Computed values

Calculations on MoAlN2 [P3m1] with LAK yield a DOS near EF (about ±0.2 eV) of 0.747 states/eV per atom and an average Fermi velocity of 2.292 10⁵ m/s.
Calculations on ScHfS [P4/nmm] with WC yield a DOS near EF (about ±0.2 eV) of 0.743 states/eV per atom.
Calculations on YPd5Te [P4/mmm] with LDA (VWN) yield a DOS near EF (about ±0.2 eV) of 0.418 states/eV per atom.
With WC, we obtain for WO2 [Fm-3m] (under 5 GPa) a DOS near EF (about ±0.2 eV) of 1.421 states/eV per atom and an average Fermi velocity of 2.112 10⁵ m/s.
In the lab, VFe (Pm-3m) shows an ordered moment of 0.9 μB (for Fe, ordered alloy, sublattice average, slight atomic disorder, neutron diffraction). Calculations on VFe [P21/m] with DFT (LDA) (remark: not the ground state) yield a DOS near EF (about ±0.2 eV) of 1.183 states/eV per atom, an average Fermi velocity of 2.662 10⁵ m/s, a spin polarization around the Fermi energy of 43.43 % and a largest on-site spin moment of 1.584 μ_B.
Calculations on W2N [P63/mmc] with OFR2 yield a DOS near EF (about ±0.2 eV) of 0.617 states/eV per atom.
With DFT (r2SCAN), we obtain for Au2CuSbSe4 [I-42m] (at 1 GPa) a DOS near EF (about ±0.2 eV) of 0.410 states/eV per atom.
Calculations on Pt2LiB [P-3m1] with DFT (PBEsol) yield a DOS near EF (about ±0.2 eV) of 0.282 states/eV per atom, an average Fermi velocity of 5.590 10⁵ m/s, a ħω_p (directional average) of 4.883 eV, a Drude ħω_p (ab-plane component) of 5.278 eV, a Drude plasma energy ħω_p along the c axis of 3.978 eV and a direction-averaged resistivity scaling figure of merit (ρ0λ) of 16.50 10⁻¹⁶ Ω m².